monoclinic hafnium dioxide (space group P21/c, no. 14), defect pair of Si on the Hf site and Zr on the Hf site, charge -1, spin 1/2, about C1 symmetry, nucleus: O with 1 Si at 1.67 Å and 2 Hf at 2.10 to 2.18 Å, 1.67 Å from the atom with the most spin by DD-PBE0 on HSE06 geometries -> Fermi contact hyperfine coupling a_iso of ¹⁷O -48.7 MHz, ¹⁷O anisotropic hfi parameter (A∥ − a)/2 -9.12 MHz, oxygen-17 quadrupole coupling constant (QCC) -2.93 MHz, N↑ − N↓ in the atom's Voronoi cell 0.054 electrons
α-cristobalite SiO2(101) with 4.9 single silanols per nm², band of the antisymmetric Ta-O stretch of OH bonded to Ta (mixed with the bend of OH bonded to Ta; one mode per cell) at the reacting site before the step Ta-O-H* + HfCl4 → Ta-O-HfCl3* + HCl (earlier: TaCl5 binds at O-H and loses Cl as HCl, then H2O replaces the grafted group's Cl with OH, releasing HCl (four times)), 1.6 nm² cell by GGA-PBEsol (remark: not checked against measurements) -> IR intensity per cell with the field normal to the surface 60 km/mol